{"formula": "K2UCl6", "sg": "I4/mmm", "xc": "r2SCAN+rVV10", "calculated band-gap energy [eV]": 0.93}